Simulation summary

Ba3SrBi2O9 (P-3m1, trigonal) was studied in DFT-r2SCAN, where its Bi–O nearest-neighbor distance equals 2.03 angstrom, its Sr–O nearest-neighbor distance equals 2.35 angstrom and its Ba–O nearest-neighbor distance equals 3.00 angstrom.
Within DFT-r2SCAN, Ba3Au2Al7 (R-3m) (remark: metallic, and in good metals electrons carry most of the heat) is found to have a B/G of 1.64, a longitudinal acoustic velocity of 4.14 km/s, a shear sound velocity of 2.40 km/s, a vm of 2.66 km/s, a Debye temperature of 276 K and a κ_min of 0.60 W/m·K.
LiTaO3 (P4/mbm) was studied in DFT-r2SCAN, where its mean Bader charge on lithium atoms equals 0.94 e, its mean Bader charge on tantalum atoms equals 3.06 e and its mean Bader charge on oxygen atoms equals -1.33 e.
Na2U2VS6 (C2/m) was studied in DFT-r2SCAN, where its atomic volume equals 23.6 Å³/atom.